When Ca3B2N4 (space group Pnnm) is calculated with DFT-r2SCAN, the energy separation ΔE to the next valence band is 0.03 eV.
When ScTaCo2 (space group P4/mmm) is calculated with DFT-r2SCAN, the magnetization is 0.39 T and the spin polarization P at the Fermi energy is 75 %.
We ran r2SCAN+U on AgMn(PO4)2 (space group C2/m) and found that its energy above the hull (EAH) is 16 meV/atom and its calculated density is 4.23 g/cc.
When C16H16ClNO2 (space group P-1) is calculated with DFT-HSE06, the calculated band-gap energy is 3.63 eV.
When SrCuNpS3 (space group Cmcm) is calculated with DFT-r2SCAN, the abs(m_spin) on Np (SOC) is 3.47 Bohr magnetons and the total spin moment M_spin with spin–orbit coupling (SOC) is 3.87 μB per formula unit.
We ran DFT-r2SCAN on Th2PaN3 (space group C2/m) and found that its V/N is 16.5 Å³/atom.
We ran DFT-r2SCAN on WMn3Pt12 (space group P4/mmm) and found that its partial DOS of W 5d states at EF per eV and W atom is 1.09, its partial DOS of Mn 3d states at EF per eV and Mn atom is 0.17 and its partial DOS of Pt 5d states at EF per eV and Pt atom is 0.69.
We ran DFT-r2SCAN on Zr6Co5Ni (space group Immm) and found that its avg. Bader vol. (Zr) is 14.5 Å^3, its avg. Bader vol. (Co) is 18.6 Å^3 and its avg. Bader vol. (Ni) is 18.3 Å^3.
When Ni3AlSi2 (space group P-3m1) is calculated with DFT-r2SCAN, the ε2^inter(0.5 eV) is 11, the ε2^inter(0.75 eV) is 7.4, the ε2^inter(1 eV) is 12, the ε2^inter(1.25 eV) is 20, the ε2^inter(1.5 eV) is 28 and the ε2^inter(2 eV) is 20.
We ran DFT-r2SCAN on Ba3O2S (space group P-3m1) and found that its Ba 5p PDOS per atom integrated over occupied states is 6.0, its VBM-referenced center of mass of the occupied Ba 5p partial DOS is -11.44 eV, its O 2p PDOS per atom integrated over occupied states is 5.4, its VBM-referenced center of mass of the occupied O 2p partial DOS is -1.01 eV, its S 3p PDOS per atom integrated over occupied states is 5.5 and its VBM-referenced center of mass of the occupied S 3p partial DOS is -0.78 eV.
We ran r2SCAN + spin-orbit coupling on HgCl2·H2O (space group Cmc21) and found that its r2SCAN+SOC band gap is 2.27 eV.
We ran DFT-r2SCAN on Ba2SrCaAg (space group P4/mmm) and found that its partial DOS of Ba 5d states at EF per eV and Ba atom is 0.90, its partial DOS of Sr 4d states at EF per eV and Sr atom is 0.87, its partial DOS of Ca 3d states at EF per eV and Ca atom is 0.32 and its partial DOS of Ag 4d states at EF per eV and Ag atom is 0.021.
We ran r2SCAN+U on Na5CoO2(CO3) (space group P2) and found that its calculated band-gap energy is 2.32 eV.
When ScGa (space group Cmmm) is calculated with DFT-r2SCAN, the CIE 1976 lightness is 76, the a* is -1, the color parameter b* is -3 and the CIE 1976 a,b chroma is 3.
We ran DFT-HSE06 on Tm2S3 (space group P21/m) (remark: 4f levels left out) and found that its calculated band-gap energy is 1.98 eV. Measurements on Tm2S3 (cubic) find a band gap of 2.43 eV.
When K2MnH9 (space group P-62m) is calculated with r2SCAN shifted to the HSE06 gap, the refractive index in the long-wavelength limit is 1.71, the optical dielectric constant is 2.91, the refractive index n (λ = 589 nm) is 1.74, the static electronic birefringence is 0.000, the 589 nm birefringence is 0.001 and the Abbe number is 34.
We ran r2SCAN+rVV10 on Rb5CuP2 (space group R-3m) and found that its Rb 4p PDOS per atom integrated over occupied states is 6.0, its VBM-referenced center of mass of the occupied Rb 4p partial DOS is -12.63 eV, its Cu 3d PDOS per atom integrated over occupied states is 9.8, its VBM-referenced center of mass of the occupied Cu 3d partial DOS is -2.17 eV, its P 3p PDOS per atom integrated over occupied states is 4.7 and its VBM-referenced center of mass of the occupied P 3p partial DOS is -1.15 eV.
We ran DFT-r2SCAN on Ta4NbB6 (space group Cmmm) and found that its G is 227 GPa, its E-modulus is 545 GPa, its Poisson coefficient is 0.20, its calculated density is 12.5 g/cc, its B is 301 GPa and its universal anisotropic index is 0.12.
When HgGa2Po4 (space group I-4) is calculated with r2SCAN+rVV10, the hole effective mass in the ab plane is 0.34 m_0 and the effective mass of holes in the c direction is 0.42 m_0.
We ran DFT-r2SCAN on W3MnB3 (space group Cmcm) and found that its partial DOS of W 5d states at EF per eV and W atom is 0.50, its partial DOS of Mn 3d states at EF per eV and Mn atom is 0.97 and its partial DOS of B 2p states at EF per eV and B atom is 0.085.
When Li2CuSn (space group F-43m) is calculated with DFT-r2SCAN, the CIE 1976 lightness is 67, the a* is 53, the color parameter b* is 22 and the CIE 1976 a,b chroma is 58.
When Sc3RuC4 (space group C2/m) is calculated with DFT-r2SCAN, the Sc 3d PDOS per atom integrated over occupied states is 1.8, the band center ε_3d − EF of occupied Sc states is -3.16 eV, the Ru 4d PDOS per atom integrated over occupied states is 7.1, the band center ε_4d − EF of occupied Ru states is -2.89 eV, the C 2p PDOS per atom integrated over occupied states is 3.3 and the band center ε_2p − EF of occupied C states is -4.68 eV.
When Li3DyY2S6 (space group C2/m) is calculated with r2SCAN shifted to the HSE06 gap, the RI (λ = 589 nm, ⊥ ab plane) is 2.35, the na(589 nm) is 2.46 and the real part of the refractive index for E ∥ b at 589 nm is 2.46.
When Sr3Zn2Al4 (space group C2/m) is calculated with DFT-r2SCAN, the elastic stiffness constant C44 is 38.4 GPa, the elastic stiffness constant C55 is 23.1 GPa, the elastic stiffness constant C66 is 37.6 GPa, the elastic stiffness constant C15 is 1.9 GPa, the elastic stiffness constant C25 is -3.5 GPa and the elastic stiffness constant C35 is -8.4 GPa.
We ran r2SCAN+rVV10 on GaZrBr7 (space group Pc) and found that its Ga 4s PDOS per atom integrated over occupied states is 1.0, its VBM-referenced center of mass of the occupied Ga 4s partial DOS is -7.22 eV, its Ga 4p PDOS per atom integrated over occupied states is 1.6, its Zr 4d PDOS per atom integrated over occupied states is 2.5, its Br 4p PDOS per atom integrated over occupied states is 5.3 and its VBM-referenced center of mass of the occupied Br 4p partial DOS is -1.44 eV.
We ran DFT-r2SCAN on Ca4Al2Si2O11 (space group C2) and found that its mean Bader effective charge QB of Ca is 1.61 e, its mean Bader effective charge QB of Al is 2.60 e, its mean Bader effective charge QB of Si is 3.31 e and its mean Bader effective charge QB of O is -1.66 e.
We ran DFT-r2SCAN on Zr4NbIn3 (space group I4/mcm) and found that its zirconium electric field gradient (Vzz) is 1.86 ×10²¹ V/m², its EFG asymmetry parameter η at the Zr site is 0.45, its modulus of the zirconium nuclear quadrupole coupling e²Qq/h is 7.89 MHz, its highest Zr NQR frequency is 2.28 MHz, its niobium electric field gradient (Vzz) is 3.13 ×10²¹ V/m² and its EFG asymmetry parameter η at the Nb site is 0.00.
When Cs3TlU2Se6 (space group C2/m) is calculated with r2SCAN+rVV10, the hole effective mass along the b axis is 1.1 m_0 and the effective mass of holes in the c direction is 45 m_0.
We ran r2SCAN+rVV10 on ordered AlSb0.5P0.5 (space group I-42d) and found that its elastic stiffness constant C11 is 110 GPa, its elastic stiffness constant C12 is 53.3 GPa, its elastic stiffness constant C13 is 54.4 GPa, its elastic stiffness constant C33 is 109 GPa, its elastic stiffness constant C44 is 52.9 GPa and its elastic stiffness constant C66 is 52.1 GPa.
When Hf2FeCu3Al2 (space group P3m1) is calculated with DFT-r2SCAN, the V/N is 15.0 Å³/atom.
When MgTi3 (space group P-6m2) is calculated with DFT-r2SCAN, the highest spin moment in any atom-centred sphere is 0.45 Bohr magnetons.
When Sr2SnSbP (space group P21/m) is calculated with r2SCAN+rVV10 shifted to the HSE06 gap, the 589 nm refractive index along an indicatrix axis inclined at 30° to a is 3.45, the refractive index (589 nm, 13° from c) is 4.36 and the real part of the refractive index for E ∥ b at 589 nm is 4.94.